Formula, Space group, System, Theory, Strain-induced change in total energy [meV atom⁻¹], Uniaxial stress σ (positive in tension) [GPa]
ZrHfGeN, "R3m, No. 160", uniaxial strain ε = +3% along [0001], PET-OMat-S (machine-learned potential), 4.619, 2.918